formula & symmetry & theory & result \\
\hline
YMg2Ni & Cmcm & r²SCAN & theoretical density 3.76 g/cm^3; decomposition energy (negative if stable) -3 meV atom⁻¹; energy of cohesion 3.27 eV atom⁻¹; Fermi-level density of states 0.50 per eV per atom \\
TaV3Ru6 & P21/m & r2SCAN, from the Fermi surface & ⟨ħω_p⟩ 2.62 eV \\